Calculated properties

indium gallium selenide (In2GaSe3) (No. 8) / HSE06@PBE / calculated energy band gap: 0.94 eV
silicon(IV) oxide (010) surface (No. 33), 17.8 Å thick film / PBE0@PBE / calculated energy band gap: 6.44 eV; vs expt.: bulk SiO2 (quartz, P3121): band gap = 9.0 eV (approximate)
Nb2RhGa intermetallic (No. 47), (110) slab, 9.3 Å thick film / PW91 / calculated energy band gap: 0.00 eV
WPtPd intermetallic (No. 44), (100) slab, 4.1 Å thick film / DFT-PBE / calculated energy band gap: 0.00 eV